formula & symmetry & case & functional & remark & result \\
\hline
Ta$_{2}$BP & #194 & neutral interstitial P (P$_{i}$), relative to the pure elements, supercell of 32 atoms & HSE06 hybrid DFT & doubtful: it includes the strain energy of another functional's geometry & ΔE$_{f}$ 3.71 eV \\
Fe$_{4}$Al$_{3}$ & - & (001) thin film, around 10 Å thick, {100} surface in the parent cubic setting, substitutional Si on the outermost Al sites & HISS & - & theoretical VBM–CBM gap 0.00 eV \\
Nb$_{2}$O$_{5}$ & #2 & substitutional Ru on the Nb site (Ru$_{Nb}$), substitution level 1/8 & DFT-LDA & doubtful: it includes the strain energy of another functional's geometry & energy of substitution 7.39 eV \\
BaVRuO$_{6}$ & #149 & (11$\bar{2}$0)-oriented surface, 10.2 Å thick & r2SCAN+D3(BJ)-ATM & not the ground state & ionization potential (IP) 5.60 eV \\
Mg2LaSnGe & I4mm & (100) surface, 8.8 Å film & DFT (PBEsol) & - & work function 3.68 eV \\
NaLiTe & #62 & (010)-oriented surface, 9.1 Å thick & r2SCAN meta-GGA & - & theoretical minimum vertical band gap 2.685 eV \\
LaAuZn$_{2}$Ge & #107 & substitutional Pt on the Au site (Pt$_{Au}$), substitution level 1/5 & DFT (PBEsol) & - & DOS within ~0.4 eV of E$_{F}$ 0.397 states/eV per atom \\
HfTiMoNi & #99 & (110)-oriented surface, 4.5 Å thick & vdW-DF-C09 & - & work function 3.89 eV \\
Ba$_{3}$TaSn$_{2}$O$_{9}$ & #10 & neutral O vacancy (V$_{O}$) (site 4 of 4), supercell of 30 atoms & DFT-LDA & - & DOS within ~0.4 eV of E$_{F}$ 0.008 states/eV per atom \\
Ta2Pt9Ag & P4/mmm & neutral Pt vacancy (site 3 of 4), 24-atom cell & r2SCAN meta-GGA & - & DOS within ~0.4 eV of E$_{F}$ 0.428 states/eV per atom \\
Pd$_{6}$Au$_{5}$Al & #71 & - & MACE-MPA-0 (machine-learned potential) & - & average volume per atom 16.4 Å³ per atom \\
Ta$_{4}$MoSe$_{10}$ & #8 & substitutional Nb on the Ta site (Nb$_{Ta}$) (site 3 of 4), substitution level 1/12 & HSE06+D3(BJ) & - & energy of substitution -0.11 eV \\
NiPt & I41/amd & (001) surface, 3.8 Å film & DFT (PBEsol) & - & net spin moment 0.63 μB per atom \\
Hf12ZrAl3 & P4/mmm & neutral Hf vacancy (site 1 of 5), 32-atom cell & rMS-RPBEl & - & DOS within ~0.4 eV of E$_{F}$ 0.992 states/eV per atom \\
B2 TiRu & Pm-3m & Rh substituting for Ti, 1 in 16 & r2SCAN+SOC & - & energy of substitution 2.71 eV \\
VRh8 & I4/mmm & (110) surface, 11.3 Å film & optB86b-vdW & - & DOS within ~0.2 eV of E$_{F}$ 1.345 states/eV per atom \\
Ti6MoW3Rh2 & I4mm & - & MS2 & doubtful: it includes the strain energy of another functional's geometry & E$_{f}$ -0.28 eV atom⁻¹ \\
CaMg$_{2}$La & #225 & neutral antisite Mg on the Ca sublattice (Mg$_{Ca}$), relative to the pure elements, supercell of 32 atoms & DFT (PBEsol) & - & ΔE$_{f}$ 0.14 eV \\
IrSbTe & #198 & (001)-oriented surface, 9.6 Å thick & HSE06 hybrid DFT & - & ionization potential (IP) 5.08 eV \\
CuMn$_{2}$S$_{4}$ & #227 & substitutional N on the S site (N$_{S}$), N doping level: 12.5% & DFT (PBEsol) & - & DOS within ~0.4 eV of E$_{F}$ 0.484 states/eV per atom; spin polarization near the Fermi level -26.07 %; net μ$_{spin}$ per cell 10.44 Bohr magnetons; highest spin moment of any atom 2.377 Bohr magnetons \\
Y$_{3}$AlN & #63 & (110)-oriented surface, 10.2 Å thick & DFT-LDA & doubtful: it includes the strain energy of another functional's geometry & γ$_{surf}$ 1.35 J m⁻² \\
V$_{5}$GaB$_{2}$ & #140 & neutral vanadium vacancy (Vac$_{V}$) (14-fold site), relative to the pure elements, supercell of 32 atoms & DFT (PBEsol) & - & ΔE$_{f}$ 3.41 eV \\
Ge$_{4}$Si$_{11}$C & #6 & neutral Si vacancy (V$_{Si}$) (site 6 of 11), supercell of 32 atoms & GFN1-xTB (tight binding) & - & DOS within ~0.4 eV of E$_{F}$ 0.305 states/eV per atom \\
La$_{2}$BiO$_{2}$ & #139 & substitutional Mg on the Bi site (Mg$_{Bi}$), Mg doping level: 11.1% & r2SCAN meta-GGA & doubtful: the k-mesh, or the interpolation on it, may be too coarse & DOS within ~0.4 eV of E$_{F}$ 0.168 states/eV per atom \\